At the r2SCAN level, LiSrN [No. 131] (300 K) shows a frequency below which heat is carried (50%) of 83 cm-1 and a frequency below which heat is carried (90%) of 276 cm-1. According to r2SCAN, Zn3Al2SeS5 [No. 146] (600 K) has a frequency below which heat is carried (50%) of 40 cm-1 and a frequency below which heat is carried (90%) of 77 cm-1. At the r2SCAN+U level, MgFeSiO4 olivine (600 K) shows a frequency below which heat is carried (50%) of 96 cm-1 and a frequency below which heat is carried (90%) of 296 cm-1. At the r2SCAN+rVV10 level, ScOCl [No. 59] (600 K) shows a frequency below which heat is carried (50%) of 128 cm-1 and a frequency below which heat is carried (90%) of 435 cm-1. According to r2SCAN, BaGa4O7 [No. 176] (300 K) has a frequency below which heat is carried (50%) of 55 cm-1 and a frequency below which heat is carried (90%) of 218 cm-1. At the r2SCAN level, Ca2ZnAsN [No. 11] (300 K) shows a frequency below which heat is carried (50%) of 50 cm-1 and a frequency below which heat is carried (90%) of 151 cm-1. According to r2SCAN+U, SrFe2(SeO3)4 [No. 10] (300 K) has a frequency below which heat is carried (50%) of 48 cm-1 and a frequency below which heat is carried (90%) of 163 cm-1. According to r2SCAN, Ga4As3P [No. 215] (600 K) has a frequency below which heat is carried (50%) of 52 cm-1 and a frequency below which heat is carried (90%) of 116 cm-1. At the r2SCAN level, L12 FeNi3 [Pm-3m] (at 300 K) shows a frequency below which heat is carried (50%) of 164 cm-1 and a frequency below which heat is carried (90%) of 226 cm-1. According to r2SCAN, BaGa12O19 [No. 186] (300 K) has a frequency below which heat is carried (50%) of 67 cm-1 and a frequency below which heat is carried (90%) of 210 cm-1. At the r2SCAN level, Ta2Co2GaSb [No. 122] (300 K) shows a frequency below which heat is carried (50%) of 68 cm-1 and a frequency below which heat is carried (90%) of 139 cm-1. At the r2SCAN+U level, α-MnMoO4-type CrVO4 [C2/m] (at 300 K) shows a frequency below which heat is carried (50%) of 74 cm-1 and a frequency below which heat is carried (90%) of 218 cm-1.